- SrCu2 (I41/amd): r²SCAN resistivity ρ at 300 K 13.1 uOhm cm
- orthorhombic YCuZn (Cmcm, No. 63): GGA-PBEsol resistivity ρ at 300 K 23.7 uOhm cm
- Cu3Ir (I4/mmm): r²SCAN resistivity ρ at 300 K 19.9 uOhm cm
- Y3CuAl3Ge2 (P-62m): GGA-PBEsol resistivity ρ at 300 K 38.4 uOhm cm